First-principles data

TiPd2Bi (space group P4/mmm)
functional: r²SCAN
optical absorption per unit volume of a small spherical particle in water between 400 and 700 nm: 13 μm²/μm³
optical absorption per unit volume of a small spherical particle in water between 700 and 1350 nm: 4.3 μm²/μm³

Ca2RhIr3 (space group R-3m)
functional: r²SCAN
average iridium spin moment with its induced spin polarisation included: 0.19 Bohr magnetons

WNiB (space group Pnma)
functional: r²SCAN
n(W 5d) per atom summed over filled states: 4.9
band center ε_5d − EF of occupied W states: -3.89 eV
n(Ni 3d) per atom summed over filled states: 8.7
band center ε_3d − EF of occupied Ni states: -3.06 eV
n(B 2p) per atom summed over filled states: 2.8
band center ε_2p − EF of occupied B states: -4.85 eV

C12H7ClFN3 (space group P-1)
functional: r2SCAN+rVV10
second-order elastic constant C44: 6.2 GPa
second-order elastic constant C55: 7.8 GPa
second-order elastic constant C66: 6.3 GPa
second-order elastic constant C14: 2.2 GPa
second-order elastic constant C15: 4.0 GPa
second-order elastic constant C16: 4.4 GPa